Calculations on BaSrFe2O5 in I222 with r2SCAN+rVV10 yield a net magnetization of 0.0 μB per atom. Calculations on YIn₃Cl₆ in P2₁, No. 4 with r2SCAN+rVV10 yield a net magnetization of 0.0 μB per atom. Calculations on Ba₂CoRuO₆ in C2/m, No. 12 with r2SCAN+U yield a net magnetization of 0.0 μB per atom. Calculations on InRhS3 in R-3 with r2SCANh yield a net magnetization of 0.0 μB per atom. With r2SCAN meta-GGA, we obtain for Sc2Zr3Pt3 in P63/mcm a net magnetization of 0.0 μB per atom. Calculations on SrCdO₂ in I4₁/amd, No. 141 with HSE06 hybrid DFT yield a net magnetization of 0.0 μB per atom. With r2SCAN+U, we obtain for LiCo₃O₅ in Cmcm, No. 63 a net magnetization of 0.0 μB per atom. Calculations on Cu₃NbPdS₄ in I222, No. 23 with r2SCAN+rVV10 yield a net magnetization of 0.0 μB per atom. Calculations on Na₂Mg₃C₆Cl₈ in C2/m, No. 12 with r2SCAN+rVV10 yield a net magnetization of 0.0 μB per atom. With r2SCAN meta-GGA, we obtain for OsBeB₃ in R3m, No. 160 a net magnetization of 0.0 μB per atom. Calculations on PtGeTe in Pca2₁, No. 29 with r2SCAN meta-GGA yield a net magnetization of 0.0 μB per atom. With GGA-PBE, we obtain for LaMnO3 in Pnma a net magnetization of 0.8 μB per atom. With GGA-PBE, we obtain for ScTi3H6 in R-3m a net magnetization of 0.0 μB per atom. Calculations on cubic perovskite KCaF₃ with r2SCAN meta-GGA yield a net magnetization of 0.0 μB per atom. With r2SCAN+U, we obtain for FeThRuO₆ in P2₁/m, No. 11 a net magnetization of 0.0 μB per atom. Experiment gives YMnO3 (hexagonal, P63cm) a saturation moment per atom of 0.04 μB (in a saturating field, average per Mn over oxygen-deficient strained film on Al2O3 with coexisting ferromagnetic and antiferromagnetic regions, SQUID magnetometry). Calculations on paraelectric hexagonal YMnO₃ with r2SCAN meta-GGA yield a net magnetization of 0.0 μB per atom.